formula, symmetry, system, theory, remark, result
bixbyite In2O3, -, "pair made of F substituting for O and Zn substituting for In, charge +1, spin 1/2, on the In site with 6 O at a mean 2.19 Å, about C1 symmetry, nucleus: In with 6 O at 2.17 to 2.22 Å, 2.22 Å from the atom with the most spin", DD-PBE0 on HSE06 geometries, -, quadrupole coupling eQVzz/h of ¹¹⁵In 152 MHz; net spin on the atom (in its Voronoi cell) -0.004 electrons
monoclinic Ga2O3, -, "pair made of Be substituting for Ga and In substituting for Ga, charge +1, spin 1, on the Ga site with 4 O at a mean 1.84 Å and the Ga site with 6 O at a mean 2.00 Å, about C1 symmetry, nucleus: In with 6 O at 2.06 to 2.26 Å, part of the defect, 2.26 Å from the atom with the most spin", HSE, -, quadrupole coupling eQVzz/h of ¹¹⁵In 228 MHz; field-gradient asymmetry η 0.05; net spin on the atom (in its Voronoi cell) -0.004 electrons; net s spin on the atom (in its PAW sphere) -0.003 electrons; net p spin on the atom (in its PAW sphere) -0.004 electrons; net d spin on the atom (in its PAW sphere) 0.001 electrons
InGaZnO4, P2/m, "W on In's site next to a vacancy of Zn, Ga and Zn ordered in rows, charge 0, spin 1/2, on the In site with 6 O at a mean 2.19 Å, about C1 symmetry, nucleus: In with 6 O at 2.16 to 2.21 Å, 3.48 Å from the atom with the most spin", r²SCAN on HSE06 geometries, sensitive to the k-mesh, quadrupole coupling eQVzz/h of ¹¹⁵In 153 MHz; net spin on the atom (in its Voronoi cell) 0.005 electrons
wurtzite GaN, P63mc, "In on Ga's site next to Mn on Ga's site, charge -1, spin 5/2, about Cs symmetry, nucleus: In with 4 N at 2.08 to 2.11 Å, part of the defect, 3.21 Å from the atom with the most spin", PBEsol on HSE06 geometries, -, quadrupole coupling eQVzz/h of ¹¹⁵In -69.1 MHz; net spin on the atom (in its Voronoi cell) 0.011 electrons
cassiterite (SnO2), -, "pair made of In substituting for Sn and In substituting for Sn, charge -1, spin 1/2, about Cs symmetry, nucleus: In with 6 O at 2.06 to 2.21 Å, part of the defect, 2.21 Å from the atom with the most spin", DD-PBE0 on HSE06 geometries, -, quadrupole coupling eQVzz/h of ¹¹⁵In -108 MHz; net spin on the atom (in its Voronoi cell) -0.004 electrons